{"formula": "tetragonal TaW₂Mo", "sg": "P4mm", "case": "(110) surface plane, 4.5 Å slab", "xc": "WC", "D(E) averaged from about 0.2 eV below to about 0.2 eV above E_F [states/eV per atom]": 1.185}
{"formula": "monoclinic VPtSe₃Te", "sg": "Pm", "case": "2D sheet, 1-layer", "xc": "DFT-LDA", "D(E) averaged from about 0.2 eV below to about 0.2 eV above E_F [states/eV per atom]": 0.441, "spin polarisation near the Fermi level [%]": 59.37, "maximum site-projected spin moment [Bohr magnetons]": 0.915}
{"formula": "tetragonal Mg₂Si (dimagnesium silicide)", "sg": "P4/nmm", "case": "(100) surface plane, 8.3 Å slab", "xc": "BLYP", "D(E) averaged from about 0.2 eV below to about 0.2 eV above E_F [states/eV per atom]": 0.176}
{"formula": "Ta3MoSi2", "sg": "Fmm2", "case": "(110) surface, 8.7 Å film", "xc": "DFT (PBEsol)", "D(E) averaged from about 0.2 eV below to about 0.2 eV above E_F [states/eV per atom]": 0.725}